{"formula": "B2La4N2O3", "sg": "#8", "xc": "PBEsol", "average distance from N to the nearest atom [angstrom]": 1.474, "average distance from O to the nearest atom [angstrom]": 1.854}